Calculated properties

Compound; Space group; Method; Result
AgMnF4; P21/c; r²SCAN+U; "EFG Vzz (Ag) 6.71 ×10²¹ V/m²; asymmetry parameter η of the Ag EFG tensor 0.85; EFG Vzz (Mn) -2.21 ×10²¹ V/m²; asymmetry parameter η of the Mn EFG tensor 0.42; magnitude of e²qQ/h at the Mn site 17.7 MHz; highest ν_NQR(Mn) 5.14 MHz"
beta-NiO2H2; -; r²SCAN+U+rVV10; "EFG Vzz (Ni) 0.67 ×10²¹ V/m²; asymmetry parameter η of the Ni EFG tensor 0.00; magnitude of e²qQ/h at the Ni site 2.61 MHz; highest ν_NQR(Ni) 1.30 MHz; EFG Vzz (O) 11.5 ×10²¹ V/m²; asymmetry parameter η of the O EFG tensor 0.00"
Al7MgBa2; P-4m2, tetragonal; r2SCAN meta-GGA; "EFG Vzz (Ba) 3.64 ×10²¹ V/m²; asymmetry parameter η of the Ba EFG tensor 0.86; magnitude of e²qQ/h at the Ba site 20.8 MHz; highest ν_NQR(Ba) 11.6 MHz; EFG Vzz (Mg) -1.26 ×10²¹ V/m²; asymmetry parameter η of the Mg EFG tensor 0.00"
Rh2S3; R-3c, rhombohedral; r2SCAN meta-GGA; "EFG Vzz (Rh) 1.23 ×10²¹ V/m²; asymmetry parameter η of the Rh EFG tensor 0.00; EFG Vzz (S) -5.46 ×10²¹ V/m²; asymmetry parameter η of the S EFG tensor 0.18; magnitude of e²qQ/h at the S site 9.15 MHz; highest ν_NQR(S) 4.60 MHz"
IrMo2Nb3; Cmmm, orthorhombic; r2SCAN meta-GGA; "EFG Vzz (Mo) -3.95 ×10²¹ V/m²; asymmetry parameter η of the Mo EFG tensor 0.04; magnitude of e²qQ/h at the Mo site 2.10 MHz; highest ν_NQR(Mo) 0.630 MHz"
LaMg2GaSi; I4mm; r2SCAN meta-GGA; "EFG Vzz (Si) 2.46 ×10²¹ V/m²; asymmetry parameter η of the Si EFG tensor 0.00"
BaPTe3; P21/c; r²SCAN+rVV10; "EFG Vzz (Ba) 2.12 ×10²¹ V/m²; asymmetry parameter η of the Ba EFG tensor 0.74; magnitude of e²qQ/h at the Ba site 12.1 MHz; highest ν_NQR(Ba) 6.56 MHz; EFG Vzz (P) 1.42 ×10²¹ V/m²; asymmetry parameter η of the P EFG tensor 0.13"
Rh2CoSc3; P4/mmm, tetragonal; r2SCAN meta-GGA; "EFG Vzz (Co) 0.68 ×10²¹ V/m²; asymmetry parameter η of the Co EFG tensor 0.00; magnitude of e²qQ/h at the Co site 6.88 MHz; highest ν_NQR(Co) 1.47 MHz"
Au9Ag2Ca3; Immm, orthorhombic; r2SCAN meta-GGA; "EFG Vzz (Ag) -5.29 ×10²¹ V/m²; asymmetry parameter η of the Ag EFG tensor 0.76"
InPt6Sc5; Immm, orthorhombic; r2SCAN meta-GGA; "EFG Vzz (In) -2.29 ×10²¹ V/m²; asymmetry parameter η of the In EFG tensor 0.55; magnitude of e²qQ/h at the In site 42.8 MHz; highest ν_NQR(In) 6.95 MHz"
AlGaBiSe4; P4/nnc, tetragonal; r²SCAN+rVV10; "EFG Vzz (Se) -10.1 ×10²¹ V/m²; asymmetry parameter η of the Se EFG tensor 0.87"
Zn3Ag4; P6/mmm, hexagonal; r2SCAN meta-GGA; "EFG Vzz (Zn) -4.49 ×10²¹ V/m²; asymmetry parameter η of the Zn EFG tensor 0.79; magnitude of e²qQ/h at the Zn site 13.2 MHz; highest ν_NQR(Zn) 3.62 MHz"
Ir5Rh4; I4/mmm, tetragonal; r2SCAN meta-GGA; "EFG Vzz (Rh) -0.60 ×10²¹ V/m²; asymmetry parameter η of the Rh EFG tensor 0.47"
PuScBa2O6; Fm-3m, cubic; r²SCAN+U; "EFG Vzz (Ba) 0.00 ×10²¹ V/m²; EFG Vzz (Sc) 0.00 ×10²¹ V/m²; EFG Vzz (O) 1.67 ×10²¹ V/m²; asymmetry parameter η of the O EFG tensor 0.00; magnitude of e²qQ/h at the O site 1.03 MHz; highest ν_NQR(O) 0.309 MHz"
Ca12Pd6Bi; Im-3; r2SCAN meta-GGA; "EFG Vzz (Ca) 1.15 ×10²¹ V/m²; asymmetry parameter η of the Ca EFG tensor 0.83; magnitude of e²qQ/h at the Ca site 1.13 MHz; highest ν_NQR(Ca) 0.224 MHz; EFG Vzz (Pd) 6.24 ×10²¹ V/m²; asymmetry parameter η of the Pd EFG tensor 0.40"
FrHgCmSe3; Cmcm; r²SCAN+rVV10; "EFG Vzz (Fr) 13.0 ×10²¹ V/m²; asymmetry parameter η of the Fr EFG tensor 0.07"
TcUS3; Pnma, orthorhombic; r2SCAN meta-GGA; "EFG Vzz (Tc) -3.87 ×10²¹ V/m²; asymmetry parameter η of the Tc EFG tensor 0.78; magnitude of e²qQ/h at the Tc site 12.1 MHz; highest ν_NQR(Tc) 1.91 MHz"
Ti5Si3; P63/mcm; r2SCAN meta-GGA; "EFG Vzz (Si) 3.20 ×10²¹ V/m²; asymmetry parameter η of the Si EFG tensor 0.68"
Cu6BaAs4; I4/mmm, tetragonal; r2SCAN meta-GGA; "EFG Vzz (Ba) -2.64 ×10²¹ V/m²; asymmetry parameter η of the Ba EFG tensor 0.00; magnitude of e²qQ/h at the Ba site 15.1 MHz; highest ν_NQR(Ba) 7.54 MHz"
Al3RuHf; Pm-3m, cubic; r2SCAN meta-GGA; "EFG Vzz (Hf) 28.8 ×10²¹ V/m²; asymmetry parameter η of the Hf EFG tensor 0.00; magnitude of e²qQ/h at the Hf site 2348 MHz; highest ν_NQR(Hf) 503 MHz; EFG Vzz (Ru) 2.79 ×10²¹ V/m²; asymmetry parameter η of the Ru EFG tensor 0.00"
MgCu6Ge2; P4/mmm; r2SCAN meta-GGA; "EFG Vzz (Mg) -0.17 ×10²¹ V/m²; asymmetry parameter η of the Mg EFG tensor 0.00; magnitude of e²qQ/h at the Mg site 0.806 MHz; highest ν_NQR(Mg) 0.242 MHz; EFG Vzz (Ge) 3.78 ×10²¹ V/m²; asymmetry parameter η of the Ge EFG tensor 0.00"
AlAg3Ca3; C2/m, monoclinic; r2SCAN meta-GGA; "EFG Vzz (Al) 1.64 ×10²¹ V/m²; asymmetry parameter η of the Al EFG tensor 0.28; magnitude of e²qQ/h at the Al site 5.83 MHz; highest ν_NQR(Al) 1.72 MHz"
Ni2FeScC; P4/mmm, tetragonal; r2SCAN meta-GGA; "EFG Vzz (Sc) 2.01 ×10²¹ V/m²; asymmetry parameter η of the Sc EFG tensor 0.00; magnitude of e²qQ/h at the Sc site 10.7 MHz; highest ν_NQR(Sc) 2.29 MHz; EFG Vzz (Fe) -3.86 ×10²¹ V/m²; asymmetry parameter η of the Fe EFG tensor 0.00"
Sn3Pd2Mg4; C2/m, monoclinic; r2SCAN meta-GGA; "EFG Vzz (Pd) -2.97 ×10²¹ V/m²; asymmetry parameter η of the Pd EFG tensor 0.85; magnitude of e²qQ/h at the Pd site 47.3 MHz; highest ν_NQR(Pd) 12.8 MHz"
Ta3AgS6; P6_3/mcm, hexagonal; r2SCAN meta-GGA; "EFG Vzz (Ag) -2.17 ×10²¹ V/m²; asymmetry parameter η of the Ag EFG tensor 0.00; EFG Vzz (S) -3.00 ×10²¹ V/m²; asymmetry parameter η of the S EFG tensor 0.86; magnitude of e²qQ/h at the S site 5.04 MHz; highest ν_NQR(S) 2.81 MHz"
InMnSc2; P4/mmm, tetragonal; r2SCAN meta-GGA; "EFG Vzz (Sc) 0.07 ×10²¹ V/m²; asymmetry parameter η of the Sc EFG tensor 0.00; magnitude of e²qQ/h at the Sc site 0.378 MHz; highest ν_NQR(Sc) 0.081 MHz; EFG Vzz (Mn) 3.04 ×10²¹ V/m²; asymmetry parameter η of the Mn EFG tensor 0.00"
SnZnRu2Sc4; R-3m, rhombohedral; r2SCAN meta-GGA; "EFG Vzz (Ru) -0.60 ×10²¹ V/m²; asymmetry parameter η of the Ru EFG tensor 0.00; magnitude of e²qQ/h at the Ru site 6.63 MHz; highest ν_NQR(Ru) 1.99 MHz; EFG Vzz (Zn) 0.17 ×10²¹ V/m²; asymmetry parameter η of the Zn EFG tensor 0.00"
SmAg(C2O4)(SO4)·2H2O; P2_1/c, monoclinic; r²SCAN+rVV10; "EFG Vzz (Ag) -10.3 ×10²¹ V/m²; asymmetry parameter η of the Ag EFG tensor 0.70; EFG Vzz (S) -1.87 ×10²¹ V/m²; asymmetry parameter η of the S EFG tensor 0.21; magnitude of e²qQ/h at the S site 3.13 MHz; highest ν_NQR(S) 1.58 MHz"
LaInTeO6; P-31c; r2SCAN meta-GGA; "EFG Vzz (La) -5.37 ×10²¹ V/m²; asymmetry parameter η of the La EFG tensor 0.00; magnitude of e²qQ/h at the La site 26.8 MHz; highest ν_NQR(La) 5.74 MHz; EFG Vzz (In) 6.73 ×10²¹ V/m²; asymmetry parameter η of the In EFG tensor 0.00"
In6YLa5; Immm, orthorhombic; r2SCAN meta-GGA; "EFG Vzz (Y) -1.33 ×10²¹ V/m²; asymmetry parameter η of the Y EFG tensor 0.05"
CaRh2GeSi; P4/nmm; r2SCAN meta-GGA; "EFG Vzz (Ca) 1.24 ×10²¹ V/m²; asymmetry parameter η of the Ca EFG tensor 0.00; magnitude of e²qQ/h at the Ca site 1.23 MHz; highest ν_NQR(Ca) 0.263 MHz; EFG Vzz (Ge) -6.87 ×10²¹ V/m²; asymmetry parameter η of the Ge EFG tensor 0.00"
YCsGeI6; P312, trigonal; r²SCAN+rVV10; "EFG Vzz (Ge) -0.63 ×10²¹ V/m²; asymmetry parameter η of the Ge EFG tensor 0.00; magnitude of e²qQ/h at the Ge site 2.97 MHz; highest ν_NQR(Ge) 0.495 MHz; EFG Vzz (I) -20.7 ×10²¹ V/m²; asymmetry parameter η of the I EFG tensor 0.75"